| Crystal | Symmetry | Method | Density of states within about 0.2 eV of the Fermi level [states/eV per atom] | Spin polarisation near the Fermi level [%] | Largest spin moment on one atom [μB] |
|---|---|---|---|---|---|
| WReS4 | P-6m2 | r2SCAN | 0.382 | 69.52 | 0.780 |